DFT results

Q: What does r2SCAN give for MnGa2Se4 (manganese selenogallate) in I-4, No. 82 (remark: doubtful: it includes the strain energy of another functional's geometry)?
A: The ΔH_f is -0.8 eV per atom.

Task: estimate the HSE06 result for ScZnRhO4 in Imma.
Answer: theoretical energy band gap 2.6 eV

Q: What does PBEsol give for ZrAuAg4 in P6/mmm, No. 191?
A: The bulk modulus B is 130 GPa.

Q: What does B3LYP give for NaGaAs in C2/m, No. 12 (biaxially strained by -2% in the (001) plane)?
A: The theoretical energy band gap is 1.2 eV.

Q: What does HSE12s give for Ni2CuAl3 in P-3m1, No. 164?
A: The theoretical energy band gap is 0.0 eV.

Task: estimate the r2SCAN result for Ba4Y3BiO10 in P1, No. 1.
Answer: volume 20 Å³ per atom

Task: estimate the SCAN result for L10 VIr in P4/mmm, No. 123.
Answer: ΔH_f -0.7 eV per atom

Task: estimate the MGGAC result for MgSnP2O8 in C2/m, No. 12.
Answer: theoretical minimum direct energy gap 4.362 eV